r²SCAN gives an O atom (bonded to 1 In, 1 Ga and 1 Zn at 1.82 to 2.13 Å) in amorphous phase of In-Ga-Zn-O with 3:1:2 cation stoichiometry (quenched, defect-free, sample ID 7) (remark: such values missed their lab check; a learned potential made the glass) a quadrupole coupling C_Q of ¹⁷O of 5.44 MHz and a field-gradient asymmetry η of 0.31.
transition-state theory on CCSD(T)//PBE0-D3(BJ) gives the gas-phase reaction TaBr5 + SiH4 → TaHBr4 + SiH3Br (remark: not checked against measurements) a log10 of the rate per molecule in s⁻¹ under 100 Pa of the co-reactant (200 °C) of -5.2, a log10 of the rate per molecule in s⁻¹ under 100 Pa of the co-reactant (300 °C) of -3.8 and a log10 of the rate per molecule in s⁻¹ under 100 Pa of the co-reactant (400 °C) of -2.8.